formula  case  method  remark  E_seg^surf for solute left on TiN after separation (reference: substitutional site in bulk WSi2, negative if bound) [eV]
Mn substituting for W at the coincidence interface of tetragonal WSi2(110) with Ti-terminated TiN(111)  one solute atom per 0.71 nm², matched at 4:9 surface cells, rotated by 0.2°, TiN strained by 1.2% and 0.4%  DFT (r2SCAN)  not checked against measurements; an idealized interface, with no sites tried inside the TiN; the conductor would break within itself first  0.61